[GGA-PBEsol] Cu3Si2 (space group R-3m), (0001) surface, 9.8 Å film: γ_surf = 1.82 J m-2
[GGA-PBEsol] (0 1 0) Ga2 La1 Sr1 surface (space group P2₁/m), 8.7 Å thick layer: density of states N(E) averaged over approximately E_F ± 0.2 eV = 1.183 states/eV per atom
[Stillinger-Weber (force field)] ordered Cd₀.₈Zn₀.₂S (space group R3m): lowest Γ-point phonon frequency excluding acoustic modes (imaginary reported as negative) = 51.63 cm-1
[CAM-B3LYP] Ag2 Al1 Ga1 O4 (space group I-4): computed bandgap energy = 5.15 eV
[r2SCAN+D3(BJ)] Bi2 Sb2 Sc2 Te9 (space group Cm), atomically thin sheet, 2 ML: average nearest-neighbor distance ⟨d_NN⟩ = 2.936 Å, thickness between the outermost atoms = 18.10 Å, average spacing between adjacent layers = 10.50 Å
[HSE] (1 0 0) Ba1 O1 Sb2 Sr3 surface (space group I4mm), 9.9 Å thick layer: computed minimum direct energy gap = 0.728 eV
[MACE-MPA-0 (machine-learned potential)] YCu4 (space group Fmmm), Sc substituting for Y, 1 in 6: substitutional energy = 0.18 eV
[MS1] (0 0 1) ordered Si₀.₅Sn₀.₅ surface (space group P4₃22), d_slab = 11.9 Å, hydrogen termination: ionization potential = 5.01 eV
[TASK] Au1 Cu1 Rb2 Te2, (100) thin film, thickness t ≈ 8 Å (ordered-cell indices): conduction band minimum below the vacuum level = 1.14 eV
[DFT-LDA] Sb1 Te1 Ti1 (space group C2/m), point defect Ti_Te⁰, supercell of 30 atoms (remark: doubtful: the average over energy may be far from the value at the Fermi level itself, and can even change the other way): density of states N(E) averaged over approximately E_F ± 0.4 eV = 0.540 states/eV per atom
[PBEsol+DMFT] Mn1 Pt2 Ta1 (space group P4/mmm), point defect Nb_Ta, on 1 of 8 sublattice sites: highest long-lived on-site d-electron moment in the paramagnetic (PM) phase = 2.135 μ_B, max. d-shell μ_inst = 2.776 μ_B
[PET-OMAD-S (machine-learned potential)] Bi2 Pd1 Y1 (space group P4/nmm): cell volume per atom = 24.3 Å³ per atom
[HSE] Al3 W1 (space group Pmm2), point defect Mo_W, on 1 of 8 sublattice sites: substitutional energy = -0.44 eV
[HSE] Au1 Ni1 V2 (space group P4/mmm), point defect v_Au⁰, 32-atom supercell, elemental reference states (remark: doubtful: it includes the strain energy of another functional's geometry): energy of formation = 2.72 eV
[vdW-DF3-opt1] Ag1 Al4 Ca2 Ga3 (space group P-4m2), point defect Caᵢ⁰, supercell of 30 atoms: density of states N(E) averaged over approximately E_F ± 0.4 eV = 0.311 states/eV per atom
[r²SCAN] Sb1 Se1 Sn2 Te3 (space group C2): computed bandgap energy = 0.00 eV